Computed values

When the band of the twist of CH2 bonded to two C (mixed with the rock of CH3 bonded to C; one mode per cell) at the reacting site after the step O-H* + Ru(EtCp)2 → O-Ru(EtCp)* + EtCpH on α-Al2O3(0001) (hydroxylated, bridging OH: 15.3 nm⁻²) (1.4 nm² per periodic cell) is calculated with rev-vdW-DF2 (remark: such values missed their lab check in r2SCAN+rVV10; the product may have lower forms), the ω_harm is 1238 cm-1.
We ran LAK on r²SCAN geometries on an O atom (bonded to 1 In and 2 Ga at 1.83 to 2.12 Å) in amorphous In-Ga-Zn-O (In:Ga:Zn = 1:4:1) (quenched sample no. 3, free of defects) (remark: such values missed their lab check; a learned potential made the glass) and found that its nuclear quadrupole coupling constant C_Q of ¹⁷O is 5.34 MHz.
We ran r²SCAN molecular dynamics on one impact of a neutral 35 eV Ar atom on reconstructed bare β-Si3N4(0001) (perpendicular incidence, impact site 0.1 Å from the centre of the largest hollow among the top atoms, path missing N (1.7 Å below the top) by 0.24 Å and Si (1.9 Å below the top) by 1.54 Å, slab temperature 0 K, depth origin at the host's highest atom, increasing downward) (remark: one trajectory, not a mean) and found that its instantaneous slab kinetic energy (t = 269.9 fs) is 5.27 eV.
We ran B3LYP-D4/C-PCM on the second intermediate in the aqueous cleavage of the Sn-O bond of SnF3-OSi(OH)3 (a cluster model of a silicate of Sn) by H3PO4 (3 further explicit waters, etchant at 1 mol/L, a path on which the metal first binds the new group; at this point: with the bond whole and a new group other than water on the metal) and found that its Sn–O_LG distance (LG: leaving group) is 2.177 angstrom.
We ran HSE06 on the (Ca_{Ga} + Fe_{Ga}) complex in alpha-GaN (charge +1, spin 5/2, about Cs symmetry, nucleus: Ga with 4 N at 1.94 to 1.97 Å, 3.17 Å from the atom with the most spin, mean of 2 alike) (remark: the ground state is unsure; the isotropic part lacks core polarization) and found that its ⁶⁹Ga A-tensor eigenvalue of least magnitude is 7.13 MHz, its intermediate-magnitude principal value of the ⁶⁹Ga hyperfine tensor is 7.78 MHz and its principal value of A(⁶⁹Ga) with the greatest magnitude is 10.3 MHz.
When the elementary step AlH(CH3)2* → AlH(CH3)* + CH3* on IrAl(110) (Al/Ir termination) precovered with 7.8 CH3 per nm² (slab cell with a surface area of 1.02 nm²) is calculated with RPBE//rev-vdW-DF2 (remark: the saddle has no imaginary mode on a rigid slab; the surface itself rearranges; the layer rearranges into a higher form than its reference, and a lower one may exist; the clean surface was searched harder than the layer; it binds differently on the clean surface), the ΔETS relative to the clean surface (gas-phase reference for both) is 4.41 eV.
When platinum in place of an titanium atom in amorphous Ti42Si8N50 (site average) is calculated with PBEsol on r²SCAN geometries (remark: not checked against measurements; a learned potential made the glass), the formation energy of the substitutional atom, bulk Pt and Ti references is 3.06 eV.
We ran HSE06 on r²SCAN geometries on an ordered alloy with N on 1 of 8 As sites in GaAs (space group F-43m) (neutral Ga8As7N cell of symmetry F-43m, in tension along [111], other stresses relaxed) (remark: not checked against measurements; a rough estimate, from a coarse k-mesh; the structure may change to another form before the highest stress; earlier instabilities weren't tested) and found that its tensile σ_ideal (estimated at r2SCAN ε_peak) is 10.5 GPa.
When the gas-phase protolysis Mo(CH2CHCH2)4 + HCl → Mo(CH2CHCH2)3Cl + CH3CHCH2 is calculated with ωB97X-D3(BJ), the length of the first reactant's molybdenum–carbon bond undergoing reaction is 2.29 angstrom, the first-reactant Mayer bond order for the Mo–C bond that undergoes reaction is 1.93, the Hirshfeld charge of Mo in the first reactant is 0.48 e, the reacting H-Cl bond distance in reactant 2 is 1.28 angstrom and the Mayer bond order (MBO) of the reactive H–Cl bond in the second reactant is 0.99.
We ran r2SCAN on the (B_{Mg} + Ti_{Mg}) complex in B1 MgO (charge state +3, Cs symmetry) and found that its ⟨d(B–O)⟩ over 3 O neighbors of the defect B is 1.406 angstrom and its net spin magnetic moment is 0 μ_B.
When a Zn atom (bonded to 5 O; 3.82 Å from the defect) at an O vacancy holding one H (charge -1; as H on metal; the missing O was bonded to 2 Ga and 1 Zn; nearest metals Ga at 1.5 Å, Ga at 1.6 Å, Zn at 2.0 Å, Ga at 3.5 Å and Zn at 3.5 Å) in amorphous In-Ga-Zn-O (In:Ga:Zn = 1:3:2) is calculated with LAK on r²SCAN geometries (remark: such values missed their lab check; a learned potential made the glass; metals trap two of the electrons, and in HSE06 such forms are almost never as stable as charge +1), the QCC C_Q for Zn-67 is -19.9 MHz.
When thermal atomic layer deposition of W on W(110) using W(CO)6, O3 and H2, pulsed in that order (doses: 10 Pa for 2 s then 100 Pa for 10 s then 100 Pa for 10 s, with 5 s purges) is calculated with a mean-field microkinetic model on r²SCAN+rVV10//rev-vdW-DF2 (worse than guessing on published processes) (remark: this model missed its lab check; the model has no sink for the precursor's carbon, so any that stays limits growth; saturation is unsure, as dense layers rebuild the surface; no growth of W, with solid W17O47 favoured; that may be false, as this functional puts deposition too far uphill), the net GPC (W, 100 °C) is 0.00 atoms/nm².